Calculated properties

| compound | case | functional | remark | quadrupole coupling constant C_Q of ¹¹⁵In [MHz] |
|---|---|---|---|---|
| amorphous InGaZnO4 cooled from the melt at 3 K/ps | In atom (bonded to 5 O; 3.74 Å from the defect) at an O vacancy holding one H (charge +1; as H on metal; the missing O was bonded to 3 Ga; nearest metals Ga at 1.6 Å, Ga at 2.1 Å, Ga at 2.7 Å, Ga at 2.8 Å and In at 3.3 Å) | HSE06 on r2SCAN geometries | such values missed their lab check, which had only other elements; a learned potential made the glass; includes a lasting rearrangement of the glass | -256 |